DFT results

| Crystal | Space group | System | Theory | Size of cubic forces relative to harmonic forces in per cent for classical thermal motion | Percentage contribution of four-phonon processes to the scattering of heat-carrying phonons | Coherences' conductivity κC as a percentage of total lattice thermal conductivity |
|---|---|---|---|---|---|---|
| In3AsTe3 | Cm, No. 8 | at 600 K | r2SCAN+rVV10 | 28 | 34 | 8 |
| DyMoB4 | Pbam | at 300 K | r2SCAN | 12 | 1 | 1 |
| InGa2F9 | P321, No. 150 | at 300 K | r2SCAN | 19 | 11 | 11 |
| Ca3YRhO6 | R-3c | at 600 K | r2SCAN | 20 | 19 | 37 |
| MnTiGeO6 | P4_2nm, No. 102 | at 600 K | r2SCAN+U | 18 | 7 | 13 |
| Ba2OI2 | Ibam | at 600 K | r2SCAN+rVV10 | 29 | 19 | 27 |
| C40 TaSi2 | P6422 | at 300 K | r2SCAN | 13 | 2 | 1 |
| Cs2MnSe2 | Ibam, No. 72 | at 300 K | r2SCAN+rVV10 | 26 | 11 | 12 |
| hafnium(IV) sulfide | Fd-3m, No. 227 | at 300 K | r2SCAN | 17 | 6 | 6 |
| Sr3CuIrO6 | C2/c, No. 15 | at 600 K | r2SCAN | 23 | 7 | 20 |
| La3MnGa5O14 | P321, No. 150 | at 300 K | r2SCAN+U | 16 | 15 | 40 |
| RbAlSe2 | Fddd | at 300 K | r2SCAN+rVV10 | 20 | 18 | 14 |
| strontium dibromide | Pnma, No. 62 | at 300 K | r2SCAN+rVV10 | 25 | 8 | 7 |
| CuScSnS4 | Imma, No. 74 | at 300 K | r2SCAN | 20 | 9 | 6 |
| iron orthotantalate | P2/c, No. 13 | at 600 K | r2SCAN+U | 20 | 8 | 15 |
| MnZr(AsO4)2 | I-4m2, No. 119 | at 300 K | r2SCAN+U | 15 | 8 | 6 |